First-principles data

tetragonal CoLaGe [P4/nmm, #129], spins alternating (110) planes
functional: hybrid DFT (HSE06)
theoretical bandgap energy: 0.00 eV